[r²SCAN] monoclinic CdPtO2(OH)2 (space group C2/m): ρ = 7.22 g cm⁻³, formation energy with respect to competing phases = 6 meV atom⁻¹, cohesive energy Ec = 3.83 eV/atom
[r²SCAN] triclinic Sr2PbHfSi2O10 (space group P-1), neutral oxygen monovacancy, O-rich growth conditions: formation enthalpy = 1.9 eV
[derived from the study of a defect (r2SCAN, against HSE06's band edges), and from the study of self-trapping (r2SCAN, with the carrier's self-interaction removed)] BaHfSi3O9 (space group P-6c2): reaction energy for replacement of a hole by a proton = -1.22 eV
[r²SCAN] orthorhombic Ba2LuZrHO5 (space group Pmma): cell volume per atom = 15 Å^3/atom
[r²SCAN] tetragonal FeNi2Zn (space group I4/mmm): G-modulus = 79 GPa, elastic modulus = 208 GPa
[HSE06] Gd7HfV7SiO32 (space group Fmm2): calculated energy gap = 3.1 eV
[HSE06] orthorhombic Cd5Sn3Ge2N10 (space group Pna21): calculated energy gap = 1.3 eV
[r2SCAN+U] rhombohedral Ca3Ti5O12 (space group R-3c), (0 1 0) surface: CO adsorption energy (ΔE_ads) at a cationic metal or metalloid center = -1.58 eV